Calculated properties

compound & symmetry & method & refractive index n (λ → ∞) & ion-clamped dielectric constant & n(589 nm) & long-wavelength birefringence & birefringence at 589 nm & V-number \\
\hline
(NH4)2Mn3(P2O7)2·2H2O & #14 & r²SCAN+U+rVV10 shifted to the HSE06 gap & 1.60 & 2.55 & 1.61 & 0.010 & 0.010 & 72 \\